Relaxed structures from a DFT study of a Si vacancy near the interface of SiO2 on relaxed Si0.25Ge0.75(001)

They can include metastable forms and reference structures, such as a clean host or a free molecule. Learned potentials proposed many of the starting structures, and made any amorphous part.

A periodic cell (Ge70H4O72Si65, charge -2), relaxed in r2SCAN:
211
Lattice="11.2212 0 0 0 11.2212 0 0.0683 0.5976 30.4881" pbc="T T T"
O 10.614 5.577 0.102
O 11.175 0.37 0.367
Ge 6.703 1.228 0.523
Ge 1.695 7.465 0.52
O 5.405 9.348 0.486
O 3.602 11.177 0.458
Si 4.827 4.872 0.746
Si 1.007 1.538 0.847
Si 6.71 6.439 0.761
Si 9.668 4.546 0.936
Si 10.115 10.432 0.855
Si 5.915 8.43 1.76
Si 2.802 0.431 1.855
Ge 2.94 5.864 1.911
Ge 5.708 2.993 1.965
Ge 0.124 8.702 1.995
Ge 8.377 0.248 2.062
Ge 11.093 3.09 2.149
Ge 8.349 5.826 2.36
Ge 4.333 7.319 3.319
Ge 1.613 10.083 3.348
Ge 4.216 1.66 3.374
Ge 1.5 4.461 3.39
Ge 7.078 9.891 3.368
Ge 9.889 7.355 3.487
Ge 9.745 1.655 3.559
Ge 7.056 4.255 3.626
Ge 0.074 0.197 4.793
Ge 5.636 0.162 4.759
Si 2.892 3.067 4.825
Ge 0.052 5.838 4.823
Ge 5.608 5.808 4.834
Si 2.945 8.678 4.778
Si 8.509 8.721 4.903
Si 8.475 3 5.034
Ge 1.477 1.652 6.179
Ge 7.098 7.236 6.183
Ge 1.496 7.282 6.152
Si 4.261 10.03 6.192
Ge 7.048 1.571 6.283
Si 4.256 4.422 6.258
Si 9.886 4.438 6.262
Si 9.887 10.11 6.276
Ge 2.887 0.21 7.594
Ge 0.07 3.037 7.621
Ge 2.84 5.824 7.591
Ge 8.465 5.822 7.627
Ge 0.045 8.648 7.592
Ge 5.667 8.664 7.581
Ge 5.714 3.064 7.699
Ge 8.537 0.314 7.761
Ge 1.448 4.436 9.045
Ge 9.885 7.214 9.031
Ge 4.231 7.252 8.985
Ge 1.472 10.013 9.02
Ge 7.095 10.029 9.042
Ge 4.264 1.633 9.053
Ge 7.269 4.373 9.223
Ge 9.909 1.853 9.275
Si 2.84 3.008 10.409
Ge 5.601 5.779 10.354
Si 2.84 8.589 10.411
Si 8.448 8.598 10.392
Ge 5.727 0.254 10.469
Ge 10.998 5.545 10.474
Ge 0.049 11.396 10.451
Si 9.053 3.613 11.059
Ge 1.367 7.069 11.686
Si 4.268 9.98 11.744
Ge 1.479 1.609 11.838
Ge 7.277 1.794 11.768
Si 4.22 4.37 11.763
Ge 7.023 7.178 11.753
Si 9.801 9.97 11.752
Ge 8.357 5.454 12.875
Ge 11.004 2.997 12.966
Ge 11.151 8.482 13.048
Ge 5.641 3.013 13.155
Ge 2.77 5.676 13.163
Ge 5.575 8.551 13.175
Ge 2.908 11.348 13.156
Ge 8.451 11.363 13.185
Ge 9.776 6.903 14.374
Ge 1.368 9.899 14.387
Ge 4.327 1.567 14.576
Ge 9.865 1.564 14.595
Ge 1.327 4.235 14.573
Ge 6.967 4.437 14.647
Ge 4.105 7.145 14.587
Ge 7.076 9.876 14.56
Si 8.488 8.387 15.82
Si 8.409 2.973 15.927
Si 2.644 8.543 15.888
Ge 0.056 11.286 15.932
Si 2.796 2.819 15.984
Ge 11.209 5.745 16.029
Ge 5.75 11.316 15.998
Ge 5.523 5.881 16.11
Si 10.279 9.417 17.028
Ge 3.748 10.317 17.012
Si 2.009 0.798 17.106
Si 0.804 7.753 17.188
Si 7.209 1.527 17.309
Si 4.196 4.25 17.31
Ge 9.876 4.167 17.421
Si 7.036 7.337 17.386
H 10.888 3.137 17.953
O 8.409 0.896 18.29
O 7.701 6.244 18.393
O 6.511 8.528 18.43
Si 5.512 2.64 18.473
O 3.276 5.029 18.489
H 3.932 9.95 18.484
O 9.816 9.858 18.569
O 1.845 0.762 18.784
O 4.358 1.555 18.941
O 0.994 7.616 18.853
Si 8.865 5.446 19.174
Si 9.005 11.034 19.324
Si 2.932 1.54 19.693
O 0.877 5.148 19.678
Si 2.378 4.576 19.752
O 9.922 6.544 19.771
O 2.289 2.995 19.878
O 6.117 3.192 19.884
Si 0.303 6.641 19.938
Si 6.664 9.134 19.92
O 7.712 10.355 20.043
O 10.002 0.536 20.416
O 8.14 4.762 20.475
O 5.221 9.665 20.481
Si 6.676 4.255 20.934
O 5.595 5.46 21.026
O 7.158 7.987 20.983
O 3.212 0.958 21.169
O 2.992 5.095 21.151
O 3.936 7.505 21.253
O 0.656 7.112 21.451
Si 4.218 5.972 21.677
Si 4.423 8.974 21.715
Si 10.574 11.435 21.903
O 3.144 9.815 22.218
O 10.081 9.924 22.168
O 0.961 11.441 22.177
O 6.802 3.495 22.35
Si 2.571 11.332 22.368
Si 6.947 7.976 22.587
O 5.537 8.745 22.902
O 9.906 1.224 22.98
Si 0.506 6.861 23.032
O 6.933 6.464 23.146
O 4.236 5.833 23.294
O 11.04 5.44 23.382
O 8.139 8.693 23.37
Si 9.674 9.114 23.488
O 10.732 7.936 23.692
O 3.092 0.649 23.812
O 1.93 6.973 23.782
Si 6.559 3.053 23.872
O 5.184 2.234 24.051
Si 9.326 1.936 24.308
O 7.715 2.004 24.29
O 9.866 3.434 24.367
Si 3.224 6.304 24.468
Si 10.151 4.976 24.652
Si 7.185 5.915 24.65
O 6.574 4.412 24.778
O 8.785 5.822 24.845
O 9.722 10.015 24.793
Si 4.083 1.383 24.87
O 2.839 5.012 25.345
O 3.935 7.403 25.416
O 9.78 1.189 25.672
O 3.204 2.441 25.712
O 6.526 6.988 25.69
O 4.778 11.589 25.943
O 10.984 5.145 26.02
Si 10.239 10.899 25.999
O 0.635 10.822 26.123
Si 3.247 3.885 26.419
Si 5.191 7.602 26.422
O 5.221 9.169 26.858
O 4.683 4.191 27.093
Si 4.528 10.603 27.226
O 9.601 10.309 27.365
O 2.917 10.474 27.375
Si 1.437 11.072 27.515
O 2.204 3.88 27.627
Si 10.749 5.123 27.615
O 1.336 1.424 27.826
O 5.003 6.722 27.766
O 9.246 5.625 27.965
O 10.966 3.608 28.191
Si 5.259 5.185 28.233
O 6.828 4.807 28.349
O 0.6 6.158 28.264
Si 1.201 2.912 28.422
Si 10.317 9.792 28.725
O 0.656 10.266 28.68
O 5.06 11.181 28.661
O 10.357 8.196 28.907
Si 8.092 5.483 29.095
Si 0.215 7.125 29.523
O 4.545 5.011 29.669
O 7.552 6.887 29.748
H 7.448 2.362 29.752
O 1.606 2.884 29.973
O 9.52 10.458 29.95
O 8.688 4.536 30.285
Si 5.128 11.386 30.31
H 2.759 9.081 30.45

A periodic cell (Ge70H4O72Si65, charge -1, net moment 1 μB), relaxed in r2SCAN:
211
Lattice="11.2212 0 0 0 11.2212 0 0.0683 0.5976 30.4881" pbc="T T T"
O 10.55 5.587 0.117
O 11.112 0.35 0.36
Ge 6.634 1.208 0.531
Ge 1.642 7.456 0.519
O 5.351 9.323 0.48
O 3.545 11.144 0.463
Si 4.775 4.849 0.734
Si 6.662 6.41 0.748
Si 0.947 1.517 0.826
Si 10.056 10.407 0.841
Si 9.612 4.529 0.924
Si 5.862 8.4 1.744
Si 2.734 0.408 1.845
Ge 2.883 5.84 1.894
Ge 5.63 2.969 1.97
Ge 0.066 8.684 1.994
Ge 8.316 0.222 2.05
Ge 11.023 3.063 2.128
Ge 8.291 5.796 2.357
Ge 4.275 7.292 3.305
Ge 4.126 1.637 3.376
Ge 1.417 4.443 3.355
Ge 7.017 9.859 3.351
Ge 1.546 10.068 3.351
Ge 9.681 1.627 3.546
Ge 9.829 7.332 3.478
Ge 6.997 4.221 3.614
Ge 5.564 0.124 4.726
Ge 11.217 0.172 4.801
Si 2.752 3.036 4.804
Ge 5.548 5.771 4.809
Ge 11.219 5.818 4.812
Si 2.888 8.654 4.765
Si 8.447 8.696 4.891
Si 8.412 2.967 5.026
Ge 1.441 7.267 6.145
Ge 6.983 1.507 6.244
Ge 1.34 1.639 6.228
Si 4.135 4.395 6.172
Si 9.841 4.404 6.245
Ge 7.035 7.203 6.161
Si 4.197 10.006 6.177
Si 9.806 10.09 6.283
Ge 2.808 0.189 7.57
Ge 5.544 2.985 7.551
Ge 2.804 5.806 7.566
Ge 8.424 5.776 7.601
Ge 5.62 8.63 7.553
Ge 11.208 8.633 7.59
Ge 11.113 3.002 7.734
Ge 8.471 0.308 7.786
Ge 4.211 1.565 9.027
Ge 7.062 4.271 8.98
Ge 1.448 4.379 9.001
Ge 4.205 7.228 8.968
Ge 9.832 7.184 9.021
Ge 1.386 10.04 9.019
Ge 7.046 9.973 9.013
Ge 9.571 1.967 9.523
Si 2.847 2.988 10.391
Ge 5.617 5.737 10.353
Ge 11.236 5.73 10.418
Si 2.829 8.614 10.406
Si 8.44 8.589 10.389
Ge 5.649 11.374 10.444
Ge 11.172 0.24 10.485
Ge 7.312 1.652 11.484
Si 9.879 4.102 11.53
Si 4.247 4.334 11.747
Ge 7.07 7.128 11.739
Si 4.259 9.929 11.748
Ge 1.515 1.583 11.826
Ge 1.479 7.141 11.752
Si 9.819 9.934 11.764
Ge 5.776 2.977 13.017
Ge 8.493 5.563 12.982
Ge 11.204 8.503 13.085
Ge 8.458 11.367 13.12
Ge 0.052 3 13.181
Ge 2.861 5.684 13.186
Ge 5.627 8.526 13.164
Ge 2.955 11.343 13.158
Ge 1.414 9.924 14.41
Ge 4.431 1.579 14.513
Ge 9.854 6.984 14.475
Ge 7.122 9.885 14.544
Ge 9.864 1.567 14.575
Ge 7.045 4.403 14.593
Ge 4.176 7.152 14.611
Ge 1.487 4.309 14.706
Si 8.459 2.983 15.938
Si 8.545 8.458 15.869
Si 2.699 8.559 15.899
Ge 0.103 11.33 15.926
Si 2.949 2.837 15.993
Ge 5.8 11.327 15.972
Ge 0.051 5.78 16.105
Ge 5.622 5.871 16.082
Ge 3.803 10.343 17
Si 2.077 0.834 17.085
Si 10.337 9.475 17.06
Si 0.863 7.806 17.226
Si 7.252 1.524 17.305
Si 4.313 4.266 17.342
Si 7.098 7.349 17.392
Ge 9.924 4.171 17.453
H 10.936 3.131 17.959
O 8.455 0.886 18.268
O 7.757 6.245 18.386
O 6.527 8.514 18.432
Si 5.589 2.643 18.514
O 3.349 5.068 18.464
H 3.995 9.996 18.474
O 9.902 9.895 18.607
O 1.903 0.788 18.755
O 1.044 7.69 18.886
O 4.415 1.576 18.966
Si 8.91 5.465 19.201
Si 9.04 11.05 19.34
O 0.935 5.204 19.628
Si 2.97 1.571 19.687
Si 2.429 4.615 19.718
O 2.328 3.033 19.811
O 9.972 6.575 19.756
O 6.25 3.158 19.909
Si 0.351 6.683 19.944
Si 6.686 9.131 19.921
O 7.739 10.35 20.02
O 10.004 0.581 20.434
O 8.188 4.806 20.512
O 5.242 9.669 20.467
Si 6.734 4.255 20.968
O 5.615 5.425 21.02
O 7.172 7.986 20.985
O 3.02 5.111 21.131
O 3.207 0.998 21.168
O 3.991 7.503 21.271
O 0.682 7.133 21.46
Si 4.253 5.964 21.686
Si 4.45 8.988 21.714
Si 10.581 11.459 21.917
O 3.161 9.831 22.183
O 10.067 9.951 22.161
O 0.97 11.443 22.174
O 6.849 3.507 22.386
Si 2.581 11.343 22.358
Si 6.958 7.979 22.592
O 5.568 8.786 22.901
O 9.929 1.249 22.998
Si 0.528 6.897 23.045
O 6.897 6.469 23.157
O 4.243 5.801 23.299
O 11.04 5.486 23.387
O 8.176 8.649 23.369
Si 9.688 9.137 23.488
O 10.791 8.003 23.709
O 3.112 0.646 23.799
O 1.96 6.986 23.774
Si 6.579 3.057 23.905
O 5.201 2.238 24.07
O 7.732 2.007 24.326
Si 9.344 1.959 24.327
O 9.866 3.465 24.358
Si 3.234 6.295 24.468
Si 10.149 5.005 24.648
Si 7.182 5.928 24.662
O 6.586 4.42 24.805
O 8.785 5.855 24.831
O 9.682 10.065 24.775
Si 4.085 1.385 24.869
O 2.815 5.015 25.345
O 3.953 7.392 25.409
O 9.819 1.221 25.689
O 3.184 2.439 25.691
O 6.537 6.995 25.713
O 10.973 5.165 26.022
Si 10.229 10.912 25.996
O 4.759 11.587 25.953
O 0.622 10.787 26.118
Si 3.218 3.877 26.409
Si 5.191 7.599 26.432
O 5.212 9.165 26.87
O 4.653 4.181 27.083
Si 4.505 10.594 27.228
O 9.578 10.314 27.353
O 2.897 10.447 27.379
Si 1.417 11.046 27.512
O 2.174 3.86 27.617
Si 10.722 5.107 27.612
O 1.315 1.4 27.814
O 4.985 6.714 27.771
O 9.217 5.61 27.96
O 10.931 3.583 28.165
Si 5.227 5.171 28.223
O 6.794 4.786 28.339
O 0.57 6.125 28.294
Si 1.167 2.889 28.401
Si 10.286 9.779 28.708
O 0.626 10.253 28.681
O 5.023 11.178 28.667
O 10.324 8.181 28.882
Si 8.056 5.465 29.08
Si 0.164 7.111 29.525
O 4.508 4.987 29.658
O 7.511 6.864 29.743
H 7.371 2.363 29.767
O 9.476 10.425 29.939
O 1.554 2.863 29.96
O 8.645 4.514 30.272
Si 5.073 11.364 30.311
H 2.711 9.074 30.464

A periodic cell (Ge70H4O72Si65), relaxed in r2SCAN:
211
Lattice="11.2212 0 0 0 11.2212 0 0.0683 0.5976 30.4881" pbc="T T T"
O 10.566 5.565 0.103
O 11.134 0.319 0.339
O 3.573 11.122 0.434
Ge 6.674 1.175 0.504
Ge 1.669 7.421 0.474
O 5.373 9.297 0.451
Si 4.796 4.818 0.704
Si 6.682 6.377 0.716
Si 0.969 1.485 0.802
Si 10.083 10.374 0.816
Si 9.632 4.489 0.887
Si 5.881 8.368 1.708
Si 2.758 0.373 1.811
Ge 5.663 2.938 1.929
Ge 2.906 5.814 1.861
Ge 8.346 0.183 2.03
Ge 0.099 8.645 1.951
Ge 11.049 3.032 2.102
Ge 8.305 5.745 2.319
Ge 4.163 1.602 3.32
Ge 1.453 4.408 3.317
Ge 4.29 7.268 3.277
Ge 7.044 9.813 3.312
Ge 1.583 10.02 3.308
Ge 9.859 7.272 3.406
Ge 9.711 1.593 3.52
Ge 7.003 4.196 3.594
Ge 5.576 11.296 4.667
Ge 0.044 0.123 4.751
Si 2.817 3.005 4.75
Ge 0.034 5.791 4.759
Ge 5.552 5.758 4.796
Si 2.91 8.62 4.754
Si 8.473 8.606 4.821
Si 8.432 2.938 4.99
Ge 1.441 1.582 6.141
Ge 1.466 7.218 6.128
Ge 6.976 1.467 6.161
Si 4.151 4.373 6.165
Si 9.87 4.393 6.177
Ge 7.048 7.175 6.151
Si 4.231 9.975 6.157
Si 9.865 9.96 6.168
Ge 5.589 2.968 7.524
Ge 2.866 0.162 7.571
Ge 11.22 2.97 7.565
Ge 8.443 5.737 7.572
Ge 2.793 5.76 7.59
Ge 5.637 8.614 7.566
Ge 11.235 8.567 7.588
Ge 8.469 11.352 7.561
Ge 4.245 1.6 9.026
Ge 9.658 1.725 8.988
Ge 7.182 4.156 8.966
Ge 1.394 4.334 9.026
Ge 9.805 7.147 9.028
Ge 4.238 7.174 8.965
Ge 1.427 9.993 8.989
Ge 7.074 9.99 9.017
Ge 11.157 0.242 10.396
Ge 5.816 0.331 10.444
Si 2.846 2.995 10.405
Ge 5.692 5.669 10.354
Si 2.858 8.585 10.414
Si 8.437 8.589 10.401
Ge 11.05 5.568 10.452
Ge 1.384 7.084 11.732
Si 4.314 10.031 11.72
Si 9.807 9.981 11.741
Ge 1.447 1.615 11.794
Ge 7.464 1.979 11.807
Si 4.231 4.367 11.765
Ge 7.034 7.163 11.763
Si 9.543 4.034 11.863
Ge 11.189 8.542 13.073
Ge 2.922 11.387 13.128
Ge 11.223 2.981 13.25
Ge 5.711 3.106 13.175
Ge 2.825 5.717 13.191
Ge 8.388 5.695 13.176
Ge 5.594 8.586 13.166
Ge 8.527 11.422 13.189
Ge 1.412 9.951 14.402
Ge 4.382 1.6 14.545
Ge 9.851 7.073 14.537
Ge 7.102 9.942 14.544
Ge 4.137 7.202 14.616
Ge 9.881 1.573 14.704
Ge 1.457 4.34 14.722
Ge 6.971 4.5 14.758
Si 8.519 8.53 15.902
Si 2.672 8.598 15.911
Si 2.914 2.865 16.021
Si 8.437 3.029 16.005
Ge 0.123 11.318 15.977
Ge 5.78 11.366 15.984
Ge 11.253 5.809 16.136
Ge 5.536 5.962 16.176
Ge 3.801 10.365 17.021
Si 2.081 0.85 17.124
Si 10.322 9.489 17.113
Si 7.223 1.552 17.338
Si 0.85 7.824 17.256
Si 4.257 4.309 17.388
Si 7.06 7.42 17.425
Ge 9.907 4.216 17.506
H 10.925 3.176 18
O 8.425 0.894 18.282
O 7.748 6.302 18.379
Si 5.565 2.685 18.538
O 3.271 5.05 18.518
O 6.515 8.588 18.46
H 4.012 10.011 18.489
O 9.878 9.919 18.647
O 1.89 0.804 18.783
O 1.059 7.696 18.905
O 4.374 1.65 19
Si 8.889 5.538 19.23
Si 9.017 11.08 19.377
Si 2.936 1.593 19.736
O 0.877 5.222 19.689
Si 2.363 4.613 19.789
O 9.953 6.652 19.764
O 2.248 3.031 19.897
O 6.277 3.199 19.9
Si 0.334 6.722 19.978
Si 6.666 9.177 19.964
O 7.719 10.395 20.07
O 9.995 0.614 20.449
O 8.166 4.88 20.535
O 5.218 9.7 20.506
Si 6.726 4.288 20.987
O 5.579 5.428 21.031
O 7.154 8.009 20.997
O 3.206 0.982 21.191
O 2.981 5.121 21.182
O 3.969 7.512 21.259
O 0.671 7.189 21.483
Si 4.225 5.98 21.705
Si 4.424 8.988 21.737
Si 10.57 11.467 21.93
O 3.132 9.819 22.211
O 10.051 9.956 22.154
O 0.958 11.447 22.183
O 6.853 3.512 22.386
Si 2.565 11.335 22.381
Si 6.944 7.982 22.607
O 5.541 8.766 22.921
O 9.916 1.249 23.01
O 6.91 6.464 23.149
Si 0.515 6.926 23.066
O 4.239 5.842 23.317
O 11.028 5.508 23.375
O 8.154 8.669 23.38
Si 9.668 9.155 23.491
O 10.768 8.022 23.733
O 3.101 0.641 23.815
O 1.945 7.01 23.795
Si 6.576 3.057 23.905
O 5.192 2.244 24.053
O 7.723 2.005 24.336
Si 9.335 1.966 24.335
O 9.848 3.474 24.33
Si 3.217 6.31 24.486
Si 10.144 5.008 24.634
Si 7.184 5.926 24.659
O 6.585 4.421 24.802
O 8.785 5.86 24.842
O 9.665 10.105 24.762
Si 4.088 1.387 24.866
O 2.794 5.012 25.334
O 3.932 7.39 25.448
O 9.826 1.244 25.702
O 3.187 2.438 25.69
O 6.529 6.995 25.699
O 4.775 11.591 25.941
O 10.987 5.14 26
Si 10.231 10.928 25.989
O 0.624 10.789 26.102
Si 3.217 3.88 26.396
Si 5.196 7.598 26.436
O 5.231 9.165 26.862
O 4.658 4.198 27.051
Si 4.52 10.592 27.207
O 9.587 10.308 27.341
O 2.912 10.44 27.361
Si 1.43 11.033 27.492
O 2.189 3.854 27.617
Si 10.736 5.08 27.587
O 1.333 1.384 27.808
O 5.016 6.718 27.785
O 9.231 5.587 27.933
O 10.945 3.561 28.154
Si 5.241 5.164 28.202
O 6.803 4.759 28.321
O 0.583 6.098 28.271
Si 1.183 2.873 28.388
O 5.045 11.175 28.646
Si 10.301 9.757 28.684
O 0.641 10.229 28.66
O 10.338 8.158 28.86
Si 8.073 5.434 29.048
Si 0.174 7.083 29.496
O 4.519 4.96 29.636
H 7.43 2.324 29.749
O 7.536 6.833 29.72
O 1.572 2.845 29.949
O 9.492 10.392 29.924
O 8.668 4.477 30.235
Si 5.101 11.342 30.283
H 2.742 9.041 30.433

A periodic cell (Ge70H4O72Si65, charge +3, net moment 1 μB), relaxed in r2SCAN:
211
Lattice="11.2212 0 0 0 11.2212 0 0.0683 0.5976 30.4881" pbc="T T T"
O 10.582 5.582 0.122
O 11.124 0.323 0.389
Ge 1.664 7.426 0.442
Ge 6.659 1.157 0.488
O 5.364 9.292 0.468
O 3.569 11.114 0.456
Si 4.787 4.808 0.684
Si 6.687 6.364 0.699
Si 0.963 1.497 0.795
Si 10.069 10.367 0.809
Si 9.643 4.492 0.859
Si 5.884 8.361 1.707
Si 2.758 0.373 1.817
Ge 2.894 5.813 1.845
Ge 5.658 2.929 1.922
Ge 0.095 8.632 1.948
Ge 8.325 0.185 2.033
Ge 11.041 3.043 2.123
Ge 8.31 5.741 2.322
Ge 4.157 1.608 3.326
Ge 1.458 4.411 3.316
Ge 4.283 7.255 3.262
Ge 7.048 9.801 3.317
Ge 1.56 10.023 3.299
Ge 9.857 7.268 3.405
Ge 9.693 1.595 3.503
Ge 7.008 4.182 3.568
Ge 0.024 0.134 4.748
Si 2.906 8.616 4.735
Ge 5.575 11.294 4.676
Si 2.809 3.004 4.773
Ge 5.558 5.749 4.78
Ge 0.028 5.784 4.779
Si 8.468 8.601 4.845
Si 8.419 2.936 4.995
Ge 1.472 7.221 6.113
Si 4.221 9.965 6.141
Ge 6.981 1.464 6.167
Ge 1.402 1.588 6.153
Si 4.175 4.365 6.162
Si 9.858 4.375 6.19
Ge 7.048 7.14 6.154
Si 9.857 9.982 6.175
Ge 2.836 0.15 7.542
Ge 5.589 2.938 7.546
Ge 5.627 8.583 7.54
Ge 11.191 2.981 7.621
Ge 8.464 5.722 7.609
Ge 2.82 5.767 7.564
Ge 0.026 8.59 7.564
Ge 8.446 11.36 7.6
Ge 4.195 1.572 8.995
Ge 7.096 4.22 9.002
Ge 1.445 4.344 8.998
Ge 4.233 7.176 8.961
Ge 9.825 7.194 9
Ge 7.055 9.936 8.985
Ge 1.433 9.988 8.988
Ge 9.681 1.669 9.081
Ge 11.199 0.205 10.427
Si 2.854 2.993 10.403
Ge 5.657 5.703 10.385
Ge 0.028 5.764 10.387
Si 2.867 8.591 10.4
Si 8.441 8.59 10.399
Ge 5.643 11.374 10.374
Si 9.826 9.954 11.742
Ge 1.48 1.604 11.792
Ge 7.062 1.569 11.799
Si 4.217 4.37 11.769
Ge 1.487 7.171 11.783
Ge 7.033 7.185 11.756
Si 4.253 9.959 11.756
Si 10.017 4.503 11.985
Ge 11.205 8.547 13.098
Ge 2.925 11.381 13.146
Ge 5.698 3.1 13.154
Ge 2.85 5.721 13.218
Ge 8.386 5.736 13.172
Ge 5.597 8.571 13.184
Ge 8.543 11.393 13.176
Ge 0.078 2.976 13.27
Ge 1.416 9.961 14.43
Ge 4.391 1.569 14.561
Ge 9.892 7.082 14.569
Ge 4.162 7.192 14.649
Ge 7.091 9.931 14.556
Ge 9.858 1.611 14.676
Ge 7.018 4.46 14.731
Ge 1.503 4.369 14.773
Si 8.53 8.537 15.907
Si 2.688 8.6 15.922
Si 2.946 2.865 16.036
Si 8.457 3.034 16.026
Ge 0.111 11.345 15.963
Ge 5.797 11.363 16.003
Ge 0.039 5.802 16.175
Ge 5.58 5.929 16.161
Ge 3.807 10.367 17.03
Si 2.081 0.854 17.123
Si 10.327 9.512 17.115
Si 0.861 7.845 17.269
Si 7.237 1.554 17.356
Si 4.291 4.307 17.404
Si 7.08 7.405 17.432
Ge 9.929 4.202 17.548
H 10.957 3.145 17.977
O 8.454 0.894 18.259
O 7.785 6.275 18.346
O 6.518 8.564 18.447
O 3.294 5.092 18.477
H 4.041 10.02 18.493
Si 5.574 2.668 18.573
O 9.878 9.922 18.637
O 1.894 0.797 18.768
O 1.055 7.726 18.903
O 4.381 1.622 18.988
Si 8.899 5.538 19.26
Si 9.018 11.082 19.384
O 0.897 5.248 19.632
Si 2.935 1.599 19.73
O 2.267 3.052 19.789
Si 2.381 4.637 19.752
O 9.966 6.658 19.754
O 6.295 3.191 19.913
Si 0.347 6.734 19.983
Si 6.658 9.168 19.96
O 7.699 10.399 20.027
O 9.991 0.616 20.444
O 8.164 4.883 20.544
O 5.203 9.684 20.471
Si 6.722 4.29 21.012
O 5.576 5.428 21.016
O 7.159 8.011 20.991
O 3.178 1.023 21.193
O 2.99 5.112 21.151
O 3.958 7.508 21.251
O 0.691 7.182 21.48
Si 4.223 5.979 21.702
Si 4.411 8.988 21.722
Si 10.557 11.467 21.937
O 10.035 9.955 22.142
O 3.122 9.835 22.172
O 0.945 11.452 22.178
O 6.841 3.514 22.403
Si 2.551 11.345 22.378
Si 6.936 7.989 22.608
O 5.532 8.779 22.899
O 9.892 1.247 23.005
O 6.893 6.471 23.147
Si 0.518 6.927 23.07
O 4.227 5.826 23.308
O 11.036 5.505 23.364
O 8.143 8.677 23.381
Si 9.661 9.156 23.486
O 10.761 8.021 23.716
O 3.096 0.637 23.81
O 1.947 7.017 23.799
Si 6.565 3.06 23.928
O 5.176 2.256 24.075
Si 9.321 1.968 24.332
O 9.832 3.477 24.311
O 7.708 2.004 24.351
Si 3.215 6.304 24.484
Si 10.139 5.007 24.614
Si 7.186 5.933 24.656
O 6.584 4.43 24.814
O 8.789 5.87 24.825
O 9.677 10.104 24.758
Si 4.071 1.385 24.868
O 2.786 5.007 25.333
O 3.942 7.377 25.444
O 9.826 1.252 25.698
O 3.157 2.423 25.699
O 6.541 6.999 25.708
O 4.751 11.583 25.946
O 10.982 5.129 25.987
Si 10.227 10.937 25.983
O 0.619 10.797 26.121
Si 3.204 3.87 26.387
Si 5.201 7.593 26.433
O 5.224 9.156 26.874
O 4.648 4.179 27.049
Si 4.505 10.578 27.2
O 9.573 10.32 27.339
O 2.902 10.424 27.394
Si 1.423 11.028 27.508
O 2.184 3.859 27.623
Si 10.731 5.072 27.566
O 5.021 6.708 27.788
O 1.336 1.375 27.856
O 9.228 5.586 27.93
O 10.936 3.563 28.162
Si 5.23 5.152 28.184
O 6.79 4.737 28.34
O 0.569 6.099 28.265
Si 1.176 2.878 28.382
Si 10.283 9.764 28.671
O 0.625 10.227 28.681
O 5.035 11.163 28.65
O 10.309 8.164 28.876
Si 8.066 5.425 29.028
Si 0.155 7.088 29.47
O 4.508 4.953 29.633
O 7.539 6.825 29.722
H 7.436 2.339 29.764
O 9.477 10.396 29.928
O 1.55 2.871 29.961
O 8.669 4.482 30.236
Si 5.085 11.325 30.269
H 2.753 9.056 30.458
